DFT results

Ti4NbN5 (I4/m, #87) by r2SCAN → rigidity modulus 191 GPa, modulus of elasticity in tension 474 GPa
HfMn2 (P63/mmc, #194) by r2SCAN → rigidity modulus 85 GPa, modulus of elasticity in tension 191 GPa
LiSrHf7O16 (P1, #1) by PBEsol → rigidity modulus 75 GPa, modulus of elasticity in tension 195 GPa
Ba7Sn(BO3)6 (R-3, #148) by r2SCAN → rigidity modulus 31 GPa, modulus of elasticity in tension 80 GPa
ZrGeO4 (F-43m, #216) by r2SCAN → rigidity modulus 18 GPa, modulus of elasticity in tension 50 GPa
Sc2TiO5 (Cmc21, #36) by r2SCAN+rVV10 → rigidity modulus 71 GPa, modulus of elasticity in tension 187 GPa
RbNaCdO2 (C2/c, #15) by r2SCAN+rVV10 → rigidity modulus 13 GPa, modulus of elasticity in tension 37 GPa
MgNi3Rh3P4 (P-6m2, #187) by PBEsol → rigidity modulus 68 GPa, modulus of elasticity in tension 185 GPa
Y3AgN (Cmcm, #63) by r2SCAN → rigidity modulus 36 GPa, modulus of elasticity in tension 95 GPa
Zr4AlSi (I422, #97) by r2SCAN → rigidity modulus 74 GPa, modulus of elasticity in tension 184 GPa
KRuP (P4/nmm, #129) by r2SCAN+rVV10 → rigidity modulus 15 GPa, modulus of elasticity in tension 36 GPa
LiAg14In (I4/mmm, #139) by r2SCAN → rigidity modulus 29 GPa, modulus of elasticity in tension 78 GPa
ErCrO3 (Pnma) by r2SCAN → rigidity modulus 109 GPa, modulus of elasticity in tension 279 GPa
TbRh3B2 (P6/mmm, #191) by r2SCAN → rigidity modulus 115 GPa, modulus of elasticity in tension 295 GPa
ZnMo2Re2S8 (Imm2, #44) by r2SCAN+rVV10 → rigidity modulus 67 GPa, modulus of elasticity in tension 169 GPa
NiZnSb2 (P-3m1, #164) by r2SCAN → rigidity modulus 40 GPa, modulus of elasticity in tension 103 GPa